Calculated properties

Crystal; Symmetry; System; Method; Result
CoCrP2; P2_1/m, no. 11; -; MS-B86bl; density of electronic states g(E) within roughly 0.2 eV on either side of the Fermi level 0.581 states/eV per atom
InGa3S4; R3m; neutral S vacancy (site 1 of 4), 32-atom cell, from the pure elements; PET-OMat-S+D3(BJ) (machine-learned potential); defect formation enthalpy ΔH_f 3.23 eV